Computed values

amorphous SiO2 film surface with an areal OH density of 4.1/nm², reaction O-H* + TiBr4 → O-TiBr3* + HBr, 1.45 nm² slab cell, gas phase at 10 Pa by transition-state theory on rev-vdW-DF2//r2SCAN+rVV10 (remark: this method missed its lab check on sticking probabilities; a higher saddle may lie on the way; a lower path may exist; one patch of a glass that a learned potential made; the adsorbed and transition states count from slightly different forms of the surface; the slab has a lower form) -> activation energy for reaction out of the adsorbed state from the Arrhenius equation at 250 °C 0.39 eV, log10[k(250 °C)/s⁻¹] for the adsorbed precursor state reacting 8.7